Calculations on a-TaHfLaOx (Ta:Hf:La = 73:19:8) with r2SCAN+rVV10 (remark: a learned potential made the glass) yield an electronic dielectric constant of 4.26 and a static dielectric constant of 18.8. With r2SCAN+rVV10, we obtain for a-TaSiLaOx (Ta:Si:La = 63:24:13) (remark: a learned potential made the glass) an electronic dielectric constant of 3.81 and a static dielectric constant of 15.8. With r2SCAN+rVV10, we obtain for amorphous Zn59Si21W20 oxide (remark: a learned potential made the glass) an amorphous limit of thermal conductivity (Cahill–Pohl) at 300 K of 0.81 W/m-K, a κ_min (Cahill-Pohl, high-T limit) of 0.88 W/m-K, a longitudinal speed of sound of 4.18 km s⁻¹ and a S-wave velocity of 2.29 km s⁻¹. Calculations on a-HfAlMgOx (Hf:Al:Mg = 57:24:19) with r2SCAN+rVV10 (remark: a learned potential made the glass) yield a harmonic specific heat at 500 K of 0.422 J g⁻¹ K⁻¹ and a harmonic specific heat at 600 K of 0.439 J g⁻¹ K⁻¹.